First-principles data

| Formula | Space group | Case | expt. | Functional | Remark | EA [eV] |
|---|---|---|---|---|---|---|
| Rb2CuCl2Br2 | Cmce | (001) surface, 3.6 Å film | - | r2SCAN | - | 4.80 |
| CoPS (cobalt phosphosulfide) | P21/c | (0 1 0) slab, 10.7 Å film | - | LDA | - | 4.94 |
| RbAuBr4 (rubidium tetrabromoaurate) | P21/c | (0 0 1) slab, 17.5 Å film | - | PBEsol | - | 5.23 |
| Cs2OsCl5Br(1 0 0) surface | I4mm | 7.3 Å film | - | HSE06 | - | 4.63 |
| monoclinic ZrO2 | P21/c | (110) surface, 10.9 Å film | ZrO2 (phase not stated): electron affinity = 2.4 eV | optB88-vdW | - | 2.33 |
| HgZn2S2Te(1 0 0) surface | Imm2 | 6.0 Å film | - | r2SCAN | - | 3.81 |
| Pd2Se3 | - | freestanding sheet | - | LDA | - | 4.68 |
| NaAgN2O4(0 1 0) surface | Fdd2 | 8.3 Å film | - | BLYP | - | 3.84 |
| CsHg2GaSe4(0 0 1) surface | I222 | 9.1 Å film | - | LDA | - | 4.04 |
| BaMgF4 (barium magnesium fluoride) | Cmc21 | (0 1 0) slab, 21.9 Å film | - | HSE12 | - | 0.76 |
| FrLiZnPo2(1 0 0) surface | I-4m2 | 6.8 Å film | - | PBEsol | - | 3.15 |
| P4N6O(0 1 0) surface | Pnnm | 3.4 Å film | - | r2SCAN+D3(BJ)-ATM | - | 4.88 |
| rock-salt silver fluoride(0 0 1) surface | Fm-3m | 9.8 Å film | - | rev-vdW-DF2 | - | 6.36 |
| Pb3SSeTe(1 0 0) surface | C2/m | 19.5 Å film | - | MS-B86bl | - | 3.75 |
| Li2SrAg2P2 | R-3m | (10-11) surface, 3.7 Å film | - | r2SCAN | - | 2.87 |
| BiSbSe3 | Pmn21 | freestanding sheet, 3 layers | - | r2SCAN+D3(BJ) | doubtful | 4.07 |